Calculated properties

[r2SCAN meta-GGA] CaF2-type CoSi2: transport spin polarization (negative if minority spins dominate) = 0.00 %, smallest unscreened plasma frequency for any polarisation direction = 6.54 eV, largest principal plasma frequency = 6.54 eV, product of bulk resistivity and electron mean free path = 9.3 10⁻¹⁶ Ω m², ρλ along the best axis = 9.3 10⁻¹⁶ Ω m², worst-axis ρλ product = 9.3 10⁻¹⁶ Ω m²
[r2SCAN meta-GGA] B2 ScIr (Pm-3m, #221): transport spin polarization (negative if minority spins dominate) = 0.00 %, smallest unscreened plasma frequency for any polarisation direction = 3.57 eV, largest principal plasma frequency = 3.57 eV, product of bulk resistivity and electron mean free path = 29.4 10⁻¹⁶ Ω m², ρλ along the best axis = 29.4 10⁻¹⁶ Ω m², worst-axis ρλ product = 29.4 10⁻¹⁶ Ω m²
[r2SCAN meta-GGA] VRu5Ir2 (Amm2): transport spin polarization (negative if minority spins dominate) = 0.00 %, smallest unscreened plasma frequency for any polarisation direction = 4.55 eV, largest principal plasma frequency = 5.66 eV, product of bulk resistivity and electron mean free path = 10.1 10⁻¹⁶ Ω m², ρλ along the best axis = 8.9 10⁻¹⁶ Ω m², worst-axis ρλ product = 13.7 10⁻¹⁶ Ω m²
[r2SCAN meta-GGA] Ti3Co4Cu (R-3m): transport spin polarization (negative if minority spins dominate) = 0.00 %, smallest unscreened plasma frequency for any polarisation direction = 3.04 eV, largest principal plasma frequency = 3.17 eV, product of bulk resistivity and electron mean free path = 18.1 10⁻¹⁶ Ω m², ρλ along the best axis = 17.9 10⁻¹⁶ Ω m², worst-axis ρλ product = 18.5 10⁻¹⁶ Ω m²